## reaction Ti(CH3NCH2)(N(CH3)2)* → Ti(N(CH3)2)* + CH3NCH2* on Si/Ti-terminated Ti5Si3(0001)
rev-vdW-DF2 results
remark: the program warned about an electronic state
Ti-N distance in the transition state (breaking bond): 4.00 Å
magnitude of the transition state's imaginary frequency (rigid slab): 106 cm-1
net Bader charge on the adsorbate in the transition state: -0.50 e
zero-point correction to the forward barrier: -0.04 eV